[DFT (PBEsol)] CoNi2Si6 in P-3m1, Pt(Ni), 1 out of 8: energy of substitution = 0.12 eV
[DFT-LDA] B20 cobalt monosilicide, Sn(Si), 1 out of 16 (remark: doubtful: it includes the strain energy of another functional's geometry): energy of substitution = 2.65 eV
[DFT (PBE)] N5Sc4Y in R-3m, O(N) (site 2 of 3), 1 out of 15 (remark: doubtful: it includes the strain energy of another functional's geometry): energy of substitution = -3.00 eV
[SevenNet-0+D3(BJ) (machine-learned potential)] ordered InTe0.25Se0.5S0.25 in P3m1, P(Te), 1 out of 4: energy of substitution = 0.79 eV
[DFT (PBE)] alpha-Al2O3 in R-3c, Ti substituting for Al, 1 in 16: energy of substitution = 1.48 eV
[DFT (PBE)] NaPSn in Cmc21, Si(P), (10-10) biaxial strain ε_∥ = +1% (ordered-cell indexing), 1 of 8 sublattice sites: energy of substitution = 1.56 eV
[r2SCAN meta-GGA] Ba2O9Sn3Sr in P-3m1, Cl(O) (4-fold site), 1 out of 18: energy of substitution = 3.35 eV
[PET-OMat-S (machine-learned potential)] Pb5SnSe6 in P2/m, Al substituting for Pb (site 3 of 3), 1 in 10: energy of substitution = 0.32 eV
[rSCAN] Al4As6GaIn in P2, Sb(As) (next to 4 Al), 1 out of 12 (remark: doubtful: it includes the strain energy of another functional's geometry): energy of substitution = 0.93 eV
[r2SCAN meta-GGA] β-GaHO2, Ge(Ga), 1 out of 8: energy of substitution = 3.01 eV
[DFT (PBE)] 6H-carborundum in P63mc, Al(Si) (site 1 of 3), 1 out of 24: energy of substitution = 1.64 eV
[SevenNet-0 (machine-learned potential)] GeSi2 in P-3m1, Co(Si) (next to 1 Ge and 3 Si), -1.2% biaxial strain in the (0001) plane (cubic {111}), 1 in 36 substituted: energy of substitution = 0.58 eV
[DFT (PBEsol)] CHf2Si in Pmn21, Sb(Si), 1 out of 8: energy of substitution = 0.17 eV
[r2SCAN meta-GGA] CaO2Zn in P3m1, Ag(Ca) (site 1 of 3), 1 out of 12: energy of substitution = 6.49 eV
[PBE+D3(BJ)] ordered Ga0.25Al0.75As0.5Sb0.25P0.25 in Pm, Cd(Ga), 1 out of 4 (remark: doubtful: it includes the strain energy of another functional's geometry): energy of substitution = 0.98 eV
[DFT-LDA] La2O9Si3 in P63/m, Ga(Si), 1 out of 6: energy of substitution = 5.51 eV